Calculated properties

[r2SCAN+rVV10] one cobalt atom on free-standing monolayer 1H-WSe2 with oxygen in place of one selenium of the upper face (remark: this method missed its lab check): maximum binding energy over all sites, relative to the free atom (positive = bound) = 1.82 eV, transition-state energy for penetration relative to the free atom = -0.14 eV, energy of the Co atom at its global minimum site, bulk Co as reference = 3.07 eV, relative energy of the pass-through transition state (zero: Co atom in its bulk) = 4.75 eV, energy relative to an adatom on the pristine sheet at its deepest site = -0.11 eV, transition-state energy of through-layer migration, adatom on the pristine layer as reference = 1.57 eV
[transition-state theory on optB88-vdW//r2SCAN+rVV10] clean (111) surface of copper, TaCl5 adsorbed on a full inhibitor layer of butanethiol (bound by BuSH → C4H9S* + ½ H2; 6.1 per nm²), less one molecule per cell,, 1.48 nm² cell (remark: not checked against measurements; with estimated vibrations): Arrhenius activation energy of molecular desorption at 400 °C = 0.76 eV, log10 of the molecular desorption rate constant in s⁻¹ at 250 °C = 9.3, log10 of the molecular desorption rate constant in s⁻¹ at 400 °C = 11.0, log10 of the molecular desorption rate constant in s⁻¹ at 550 °C = 12.0
[r2SCAN+rVV10] tetragonal HfO2 in P42/nmc with Y at 6.25% of the cation sites, compensating O vacancies at 1.56% and non-compensating O vacancies at 1.56% of the O sites, stress-free, one quasi-random Hf30Y2O62 cell (remark: the tetragonal cell is distorted, and is tetragonal only on average; the atoms moved further after the cell was relaxed, which leaves some stress): V per cation = 33.11 Å3
[CCSD(T)//ωB97X-D3(BJ)] Al⁺ + AsH3 + 2e⁻ product channel in the electron ionization of gas-phase Al(AsH3) (remark: not checked against measurements): thermodynamic threshold energy at 0 K = 6.14 eV
[PBEsol + transition-state theory with r2SCAN vibrations] ZrSi [Cmcm], stoichiometric crystal (remark: the same calculation in r2SCAN missed its lab check on diffusion in compounds; a lower path may exist): local Arrhenius slope −kB ∂ln D/∂(1/T) at 300 °C for net-transport, non-tracer D of whole formula units along c = 5.81 eV, log10[Df.u. (cm² s⁻¹)] for net mass transport, not tracer diffusion, at 100 °C, ∥ c = -78.4, log10[Df.u. (cm² s⁻¹)] for net mass transport, not tracer diffusion, at 300 °C, ∥ c = -51.0, log10[Df.u. (cm² s⁻¹)] for net mass transport, not tracer diffusion, at 400 °C, ∥ c = -43.4
[r2SCAN+rVV10] (101) face of low cristobalite (SiO2), starting from 4.9 F nm⁻², following replacement of 1.2 O nm⁻² at a ratio of 2 F per O, reaction O(surface) + 2 HF(g) → 2 F(surface) + H2O(g), 1.63 nm² cell (remark: not checked against measurements): mean ΔE_rxn from zero up to this coverage = -0.87 eV, mean differential reaction energy over the coverage step from 0.6 per nm² to this coverage = -0.90 eV
[r2SCAN] wurtzite AlN [P6_3mc], interstitial hydrogen atom complexed with an interstitial hydrogen atom, charge 0, C3v symmetry, atom: one of the defect's two H, with 1 H as neighbours: Einstein frequency along the stiffest axis (all other atoms fixed) = 3136 cm^-1, single-atom vibrational frequency along the axis of intermediate stiffness with all other atoms frozen = 745 cm^-1, single-atom vibrational frequency in the softest direction with all other atoms frozen = 741 cm^-1
[r2SCAN+rVV10 on r2SCAN geometries] an extra In atom in amorphous Si3N4, charge +3, Fermi level at mid-gap, mean over cells' lowest sites (remark: not checked against measurements; a learned potential made the glass; the guest binds to a flaw of the glass in some cells): dissolution energy relative to bulk In = 3.78 eV, solution energy relative to a free In atom = 1.13 eV
[r2SCAN+rVV10] Br/Mo(110) with 3.6 Br atoms nm⁻² adsorbed on the originally clean surface, 0.84 nm² cell (remark: from a provisional projection): ⟨ICOHP⟩ of intact Mo–Mo back bonds, before modification, surface Mo sites taking up 1 added Br = -2.27 eV, mean ICOHP of the intact Mo–Mo back bonds after modification, for surface Mo bonded to 1 added Br = -2.18 eV
[r2SCAN+rVV10] rutile TiO2 with 1 Be for Ti and 2 F for O in 8 formula units, lowest arrangement found, stress-free, space group Cm, the ideal rutile cell's axes a ≤ b (remark: this method missed its lab check; the cell is polar, so this may be a frozen ferroelectric's response; undoped rutile TiO2 comes out much too soft): wavenumber of the soft transverse optical phonon polarised along a = 87 cm^-1, soft-mode frequency (E ∥ b) = 126 cm^-1, frequency of the soft mode polarized along c = 97 cm^-1, Δε_soft/ε_ion along a = 0.18, soft-mode fraction of the ionic dielectric constant along b = 0.17, relative contribution of the soft mode to the lattice dielectric constant along c = 0.17
[PBEsol on HSE06 geometries] diamond cubic Si [Fd-3m], interstitial vanadium atom, charge 0, spin 5/2, about Td symmetry, nucleus: Si with 4 Si at 2.31 to 2.35 Å, 4.8 Å from the atom with the most spin, mean of 4 alike (remark: the ground state is unsure): N↑ − N↓ in the atom's Voronoi cell = 0.031 electrons
[transition-state theory with Eckart tunneling on ωB97M-V//ωB97X-D3(BJ)] MoF6 + Si2H6 → Mo(SiH3)F5 + SiH3F (silylation, gas phase) (remark: not checked against measurements): log10 of the ratio of reaction rate to collision rate at 100 °C in the high-pressure limit = -28.3, log10 of the ratio of reaction rate to collision rate at 200 °C in the high-pressure limit = -23.4, log10 of the ratio of reaction rate to collision rate at 300 °C in the high-pressure limit = -20.2, log10 of the ratio of reaction rate to collision rate at 400 °C in the high-pressure limit = -18.0
[PBEsol ΔSCF on r2SCAN geometries] baddeleyite (ZrO2), germanium at the zirconium position complexed with an interstitial fluorine atom, charge -3, atom: O with 1 Ge at 1.94 Å, 2 Zr at 2.07 to 2.12 Å and 1 F at 2.47 Å, 1.9 Å from the defect (remark: such values missed their lab check): O 1s core-level shift relative to the same site in the perfect crystal = -0.66 eV, O 1s core-level binding energy shift relative to the average over O sites in the perfect crystal = -0.88 eV
[HSE06] polar orthorhombic (Pca21) Hf0.5Zr0.5O2 with La on 12.5% of the cation sites and compensating vacancies on 3.12% of the O sites, stress-free, one quasi-random Hf14Zr14La4O62 cell, single domain, axis 1 the long one and 3 along the polarization as counted from fluorite (remark: not checked against measurements; the polar phase is strongly distorted): elastic tensor component C44 = 74 GPa, elastic tensor component C55 = 58 GPa, elastic tensor component C66 = 77 GPa
[HSE06+rVV10 on r2SCAN+rVV10 geometries] one Ag atom on free-standing pristine monolayer 1H-MoS2, at 2% biaxial tension (remark: not checked against measurements): penetration barrier through the sheet from the landing site = 4.43 eV
[CCSD(T)//ωB97X-D3(BJ)] CaH⁻ formation by electron attachment to gas-phase CaH2 with loss of a neutral hydrogen atom (remark: not checked against measurements): thermodynamic threshold energy at 0 K = 1.66 eV
[HISS] interstitial H atom near the interface of Al0.25Ga0.75N strained in-plane to GaN(0001), 2.5 Å into the Al0.25Ga0.75N from interface 1, the Ga face, (0001), of GaN against Al0.25Ga0.75N, bonded to 1 N at charge +1, bonded to 3 Ga at charge -1 (remark: one site in one model; the same calculation in HSE06 missed its lab check): thermodynamic charge transition level ε(+1/-1) referenced to the GaN valence band maximum = 3.24 eV
[r2SCAN] amorphous ternary oxide containing indium and gallium in a mole ratio of 1 to 5, In atom (bonded to 6 O at 2.12 to 2.40 Å), defect-free, quenched sample 2 (remark: such values missed their lab check, which had only other elements; a learned potential made the glass): ¹¹⁵In NQCC (C_Q) = 156 MHz, electric field gradient asymmetry parameter = 0.65
[RPBE//rev-vdW-DF2] SiICH3* on Si-terminated C54-TiSi2(111) (remark: the same calculation in rev-vdW-DF2 missed its lab check): formation energy (gas-phase reference states: CH4, SiH4, HI, H2) = -0.35 eV
[B2GP-PLYP-D3(BJ)//ωB97X-D3(BJ)] gaseous Zn(NHtBu), name: (tert-butylamido)zinc (remark: not checked against measurements; the ion is at best metastable): AIE = 7.31 eV
[optB88-vdW//r2SCAN+rVV10] amorphous HfO2 with 6.7 OH per nm², reaction MoCl5 → MoCl4* + Cl* at a full inhibitor layer of ethanol (bound by EtOH + OH* → C2H5O* + H2O; 5.9 per nm²), less one molecule per cell,, 1.19 nm² cell (remark: not checked against measurements; one patch of a glass that a learned potential made): energy of the transition state with respect to the separated reactants = 0.88 eV, ΔE‡ shift of the TS level by the inhibitor (inhibited − uninhibited, best site on each) = 3.25 eV
[HSE06 on r2SCAN geometries] a-InGaZnO4 cooled at a rate of 3 × 10¹² K/s, Ga atom (bonded to 4 O; 2.43 Å from the defect) at interstitial H (charge -1; as a hydroxyl; nearest metals Ga at 2.4 Å, Ga at 2.4 Å, In at 2.6 Å, In at 2.7 Å and In at 2.9 Å) (remark: such values missed their lab check; a learned potential made the glass; metals trap two of the electrons, and in HSE06 such forms are almost never as stable as charge +1): quadrupole interaction constant C_Q of the ⁷¹Ga nucleus = 6.9 MHz
[r2SCAN] near-interface oxygen vacancy in a-HfO2/a-InGaZn4O7, 2.7 Å into the amorphous InGaZn4O7 from interface 1 (remark: one site in one model; one charge is only metastable; includes a wider rearrangement of the stack; a lower structure may be missing; the same calculation in HSE06 missed its lab check): ε(+2/+1) − E_VBM, a-InGaZn4O7 = 2.58 eV
[transition-state theory on r2SCAN+rVV10] a-Si3N4 surface bearing 4.3 NH2 groups and 4.3 NH groups per nm², AsH3 adsorbed, 1.16 nm² cell (remark: not checked against measurements; one patch of a glass that a learned potential made; the slab has a lower form): Arrhenius activation energy of molecular desorption at 250 °C = 0.28 eV, log10 of the pre-exponential for desorption of the adsorbed molecule without reaction, in s⁻¹, at 250 °C = 14.9, log10 of the molecular desorption rate constant in s⁻¹ at 150 °C = 11.6, log10 of the molecular desorption rate constant in s⁻¹ at 250 °C = 12.2, log10 of the molecular desorption rate constant in s⁻¹ at 350 °C = 12.6, log10 of the molecular desorption rate constant in s⁻¹ at 450 °C = 12.9